Simulation summary

crystal & system & functional & remark & atomic spin population (Voronoi partitioning) [electrons] \\
\hline
ferroelectric orthorhombic HfO$_2$ & Ti–Zr defect pair (Ti$_{\mathrm{Hf}}$–Zr$_{\mathrm{Hf}}$), charge -2, spin 1, about C1 symmetry, nucleus: Ti with 7 O at 2.15 to 2.40 Å, part of the defect and with the most spin & PBEsol on HSE06 geometries & the electron may be partly the host's own & 1.441 \\